Crystal  Case  Theory  Remark  ΔH_rxn(298 K) [eV]
reaction 5 MoCl4(g) + 29/3 SiH3CH3(g) → Mo5Si3(s) + 20/3 SiHCl3(g) + 67/6 H2(g) + 29/3 CH3(g)  -  ωB97M-V with measured sublimation enthalpies and rev-vdW-DF2's formation energy of the solid  this method missed its lab check  -2.02
the reaction Ir(MeCp)(cod)(g) + 51/10 N2H4(g) → Ir(s) + 51/5 HCN(g) + 7 H2(g) + 19/5 CH4(g)  cod: 1,5-cyclooctadiene  ωB97M-V with measured sublimation enthalpies  this method missed its lab check  5.38
the reaction Ru(C6H6)(chd)(g) + 3 [AlH(CH3)2]2(g) → RuAl6(s) + 2 C6H6(g) + H2(g) + 6 CH3(g) + 6 CH4(g)  chd: 1,3-cyclohexadiene  CCSD(T) with measured sublimation enthalpies and rev-vdW-DF2's formation energy of the solid  -  5.48
reaction TiBr₄(g) + 3 SiH₃CH₃(g) → TiSi(s) + 2 SiBr₂(g) + 3 H₂(g) + 3 CH₄(g), per TiBr₄ consumed  -  CCSD(T) with measured sublimation enthalpies and rev-vdW-DF2's formation energy of the solid  -  1.93